{"compound": "(001) orthorhombic GaLa₂Te surface", "space_group": "Cmcm", "system": "8.7 Å thick", "method": "DFT-r2SCAN", "surface energy [J/m2]": 0.87}
{"compound": "(110) tetragonal Mn₃Ta₂Hf surface", "space_group": "P4/mmm", "system": "6.5 Å thick", "method": "MACE-MPA-0 (machine-learned potential)", "surface energy [J/m2]": 2.36}
{"compound": "(110) MnP-type IrSi surface", "space_group": "Pnma", "system": "7.0 Å thick", "method": "DFT-PBEsol", "surface energy [J/m2]": 2.33}
{"compound": "(112̄0) rhombohedral Bi₂AlGa surface", "space_group": "R3m", "system": "9.0 Å thick", "method": "DFT-HSE06", "remark": "doubtful: it includes the strain energy of another functional's geometry", "surface energy [J/m2]": 0.39}
{"compound": "RbLi2YCl6", "space_group": "R-3", "system": "(11-20) surface, 13.0 Å film", "method": "optB86b-vdW", "remark": "doubtful: it includes the strain energy of another functional's geometry", "surface energy [J/m2]": 0.33}
{"compound": "(100) orthorhombic SnAu surface", "space_group": "Pnma", "system": "13.0 Å thick", "method": "HISS", "remark": "doubtful: it includes the strain energy of another functional's geometry", "surface energy [J/m2]": 0.67}
{"compound": "(100) tetragonal WNb₄Ge₃ surface", "space_group": "I4/mcm", "system": "10.0 Å thick", "method": "vdW-DF2", "remark": "doubtful: it includes the strain energy of another functional's geometry", "surface energy [J/m2]": 1.80}
{"compound": "(100) tetragonal SnAg surface", "space_group": "I4/m", "system": "10.6 Å thick", "method": "DFT-HSE06", "remark": "doubtful: it includes the strain energy of another functional's geometry", "surface energy [J/m2]": 0.55}
{"compound": "(0001) hexagonal Mn surface", "space_group": "P6₃/mmc", "system": "4.0 Å thick", "method": "WC", "remark": "doubtful: it includes the strain energy of another functional's geometry", "surface energy [J/m2]": 2.95}
{"compound": "(001) tetragonal Ti₄CSb₂ surface", "space_group": "I4/mmm", "system": "21.0 Å thick", "method": "r2SCAN+SOC", "surface energy [J/m2]": 0.70}
{"compound": "(100) orthorhombic MgCa₂Se₃ surface", "space_group": "Immm", "system": "8.1 Å thick", "method": "vdW-DF3-opt1", "remark": "doubtful: it includes the strain energy of another functional's geometry", "surface energy [J/m2]": 0.91}
{"compound": "(010) monoclinic AlAg₂ surface", "space_group": "Cm", "system": "4.4 Å thick", "method": "EAM (force field)", "surface energy [J/m2]": 1.16}